DFT results

tetragonal ordered Hg0.5Zn0.5S [I-42d, tetragonal] by PET-OMAD-S (machine-learned potential) => bulk modulus B0 67 GPa
double perovskite AlO6Sr2Ta [Fm-3m, cubic], under 5 GPa by DD-PBE0 => calculated band gap Eg 5.78 eV
tetragonal BiNi6V [P4/mmm, tetragonal] by HISS => calculated band gap Eg 0.00 eV
tetragonal ordered In0.75Ga0.25Bi [I-42m, tetragonal] by HSE06 => near-Fermi-level density of states (DOS, window half-width ≈ 0.2 eV) 0.027 states/eV per atom
rhombohedral ordered Ba0.5Ca0.5F [R-3m, rhombohedral], [11-20] axis strained uniaxially by -0.8% by SevenNet-l3i5+D3(BJ) (machine-learned potential) => volume 25.2 A^3/atom
tetragonal MgRhZr2 [P4mm, tetragonal], under 4.5 GPa by r²SCAN => unit-cell edge length a 3.217 Å, lattice constant c 7.283 Å, density 6.823 g/cm^3, average distance from each atom to its closest neighbor 2.821 Å, shortest Rh–X distance (X in the first shell) 2.732 Å, maximum distance from Rh to its first-shell neighbors 2.741 Å
orthorhombic O6PbSn2Sr [Imm2, orthorhombic] by r²SCAN => directional harmonic mean hole mass ⟨1/mh*⟩⁻¹ 1.771 mₑ
tetragonal BrI5MnRb2 [I4mm, tetragonal] by LDA (remark: doubtful: it includes the strain energy of another functional's geometry) => formation energy -1.16 eV atom⁻¹
monoclinic C3N6Y2 [C2/m, monoclinic], (001)-plane biaxial strain: -3% by PET-OMAD-S (machine-learned potential) => volume 11.9 A^3/atom
orthorhombic BaN3Ti2 [Immm, orthorhombic], lattice fixed to that of CaTi2N3 by GGA-PBEsol => electrical resistivity at 300 K 22.8 μΩ-cm
tetragonal Bi3In5P2 [I-4m2, tetragonal] by r²SCAN => formation energy -0.12 eV atom⁻¹
rhombohedral ordered Ga0.6Al0.4As0.8Sb0.2 [R3m, rhombohedral] by r²SCAN (remark: doubtful) => electron effective mass 0.07 mₑ
rhombohedral ordered Ga0.875Al0.125Sb [R3m, rhombohedral] by GGA-PBEsol => formation energy -0.12 eV atom⁻¹
rhombohedral NiPdSi4 [R-3m, rhombohedral] by OFR2 => calculated band gap Eg 0.00 eV
tetragonal MgNi2P2 [I4/mmm, tetragonal] by optPBE-vdW => formation energy -0.52 eV atom⁻¹
tetragonal ordered Ru2NiAl1.5Ga1.5 [I4/mmm, tetragonal] by r²SCAN => polycrystalline longitudinal sound velocity 6.263 km s⁻¹, transverse elastic wave velocity in the polycrystal 3.451 km s⁻¹, ΘD (elastic) 488.1 K
Ba2SrNiO4 [C2/c] by rigid-ion Morse (force field) (remark: doubtful: it relaxed to a cell whose proportions differ from the given one's by over 8%) => volume 18.0 A^3/atom
CsZnBiF6 [P312] by HISS => calculated band gap Eg 6.43 eV
rhombohedral Ir6Pb5Sn [R32, rhombohedral] by r²SCAN => calculated band gap Eg 0.00 eV
trigonal La2O3Y [P-3m1, trigonal], (0001)-plane biaxial strain: +1.2% by GAM => volume 16.9 A^3/atom
tetragonal SbScY [P4/nmm, tetragonal] by HSE06 => lowest zone-center optical phonon frequency (negative if imaginary) 86.94 cm-1
hexagonal ordered Ti0.75Zr0.25C [P-6m2, hexagonal] by HSE06 => near-Fermi-level density of states (DOS, window half-width ≈ 0.2 eV) 0.128 states/eV per atom
rhombohedral IrTa2Ti3 [R-3m, rhombohedral] by r²SCAN => lowest zone-center optical phonon frequency (negative if imaginary) 90.62 cm-1
orthorhombic CoIrNbRu [Pmmm, orthorhombic], (001)-plane biaxial strain: -1.6% by MACE-MPA-0 (machine-learned potential) => volume 13.9 A^3/atom
orthorhombic GaLiSrZn2 [Imm2, orthorhombic] by PET-MAD-S 1.6 (machine-learned potential) => volume 21.1 A^3/atom
Ag2SnGeBr6 [R3] by GGA-PBEsol (remark: without LO-TO splitting) => top zone-centre optical mode 165 cm-1
rhombohedral H4SY2 [R-3m, rhombohedral] by HSEsol (remark: without LO-TO splitting) => top zone-centre optical mode 1304 cm-1
orthorhombic ordered Mg0.25Cd0.25Zn0.5Se [Amm2, orthorhombic] by GGA-PBEsol => volume 24.7 A^3/atom
tetragonal Al2BaPtSi [I4mm, tetragonal], lattice fixed to that of BaMg2PtSi by r²SCAN => average distance from each atom to its closest neighbor 2.765 Å, average distance from the Al site to its 4 nearest neighbors 2.725 Å
rhombohedral ordered Sc0.5In0.5N [R3m, rhombohedral], (0001)-plane biaxial strain: -0.5% by r²SCAN => volume 15.0 A^3/atom
rhombohedral ordered SnS1.5Se0.25Te0.25 [R3m, rhombohedral] by LAK => calculated band gap Eg 0.77 eV
tetragonal La2PtSe [P4/mmm, tetragonal] by HSE06 => near-Fermi-level density of states (DOS, window half-width ≈ 0.2 eV) 0.797 states/eV per atom, mean carrier speed at the Fermi energy 4.734 10⁵ m/s